Calculated properties

crystal; case; theory; remark; result
Ge(111), with one H on each top Ge atom; "etch step (*Ge)GeBr3 + Br(g) → *Ge• + GeBr4(g) (Br• breaking the last Ge-Ge back bond; once the site has reacted with 2 HBr), 1.25 nm² cell"; r²SCAN+rVV10; "not checked against measurements; without the halogen atom's spin-orbit coupling"; "pre-reaction adsorption energy, negative for a bound state -0.40 eV; energy change of reaction, separated reactants to products after desorption -1.49 eV"
OH-terminated α-cristobalite SiO2(101) with 4.9 OH nm⁻² as single silanols; "reaction O-Si(SiCl3)(OH)2* + H2O → O-Si(OH)3* + SiHCl3 (co-reactant's ligand exchange; following O-H* + Si2Cl6 → O-Si(SiCl3)Cl2* + HCl and then O-Si(SiCl3)Cl2* + H2O → O-Si(SiCl3)Cl(OH)* + HCl and then O-Si(SiCl3)Cl(OH)* + H2O → O-Si(SiCl3)(OH)2* + HCl; the grafted Si is bonded to one O of the surface; SiCl3 = trichlorosilyl), 1.63 nm² cell"; rev-vdW-DF2//r²SCAN+rVV10; not checked against measurements; "adsorption energy prior to reaction (negative values indicate binding) -0.75 eV; final-state energy with the by-product desorbed, referenced to the isolated reactants -0.85 eV; reaction energy from separated reactants to separated products at the most favorable site found -1.05 eV; energy of reaction with all products still adsorbed, relative to the isolated reactants -1.36 eV; desorption energy E_des of the gaseous product 0.52 eV"